LDA gives the (11-20) surface of Sc2OSSe (P63mc) (3.6 Å film) an ionization energy of 6.0 eV.